{"formula": "BiNbO4", "sg": "Pnna", "case": "+4.5% shear strain between [100] and [010]", "xc": "WC", "remark": "doubtful", "electron effective mass m* [m₀]": 0.93}
{"formula": "chalcopyrite MgSiP2", "sg": "I-42d", "case": "+0.8% uniaxial strain along [001]", "xc": "PBEsol", "electron effective mass m* [m₀]": 0.35}
{"formula": "Fe2P-type barium chloride", "xc": "PBE", "electron effective mass m* [m₀]": 0.61}
{"formula": "Al₂As₆Ga₃In", "sg": "C2", "case": "shear strain of +1.8% between the [001] and [010] directions", "xc": "LDA", "remark": "doubtful: the gap is so narrow that the bands may be inverted", "electron effective mass m* [m₀]": 0.02}
{"formula": "ordered Ge₀.₁₂₅Si₀.₈₇₅C", "sg": "P3m1", "xc": "RPBE", "electron effective mass m* [m₀]": 0.34}
{"formula": "GaBP2", "sg": "R3m", "xc": "PBE", "electron effective mass m* [m₀]": 0.33}
{"formula": "ordered Zr₀.₅Hf₀.₅O₂", "sg": "P2₁/m", "xc": "PBEsol", "electron effective mass m* [m₀]": 1.91}
{"formula": "Ca3GeSe4", "sg": "Pmmm", "xc": "PBEsol", "electron effective mass m* [m₀]": 0.16}
{"formula": "ordered Hf₀.₂₅Ti₀.₇₅O₂", "sg": "C2/m", "case": "-1.5% uniaxial deformation along [010]", "xc": "GFN1-xTB (tight binding)", "remark": "doubtful", "electron effective mass m* [m₀]": 1.37}
{"formula": "ordered In₀.₆₂₅Ga₀.₃₇₅Te₀.₃₇₅Se₀.₆₂₅", "sg": "Cm", "case": "-1% uniaxial deformation along [010]", "xc": "PBE+D3(BJ)", "remark": "doubtful: the gap is so narrow that the bands may be inverted", "electron effective mass m* [m₀]": 0.06}
{"formula": "arsenic triiodide", "sg": "R3̄", "case": "+2% uniaxial deformation along [11̄00]", "xc": "rev-vdW-DF2", "electron effective mass m* [m₀]": 0.48}
{"formula": "Br₅KPb₂", "sg": "I4/mcm", "xc": "PBEsol", "electron effective mass m* [m₀]": 0.47}
{"formula": "BrCsGeI₂", "sg": "P4/mmm", "xc": "PBEsol", "remark": "doubtful: the gap is so narrow that the bands may be inverted", "electron effective mass m* [m₀]": 0.06}
{"formula": "monoclinic HfO2", "sg": "P21/c", "case": "-4.5% biaxial strain in the (010) plane, other dimensions held", "xc": "WC", "electron effective mass m* [m₀]": 1.18}
{"formula": "O₈PbSi₂Sn", "sg": "Imm2", "xc": "PBEsol", "electron effective mass m* [m₀]": 0.22}
{"formula": "cadmium fluoride", "sg": "P4₂/mnm", "case": "-2.4% isotropic strain within the (001) plane", "xc": "PBE", "electron effective mass m* [m₀]": 0.42, "experiment": "unstrained CdF2 (Fm-3m): electron mass 0.4 m_e"}